Computed values

Calculations on MnAlGe (Pnma) with r²SCAN yield a lattice constant a of 6.182 Å, a lattice constant b of 3.109 Å, a lattice constant c of 7.998 Å, a density of 6.679 g/cm³, a mean distance to the nearest neighbour of 2.518 Å and a shortest distance between two atoms of 2.515 Å. When MnAlGe (tetragonal, P4/nmm) is measured, the density is 5.65 g/cm³.
With PET-OMat-S (machine-learned potential), we obtain for a (100) slab of Cu3SbTe4 (I-42m) (9.0 Å slab) a surface energy of 0.4 J/m².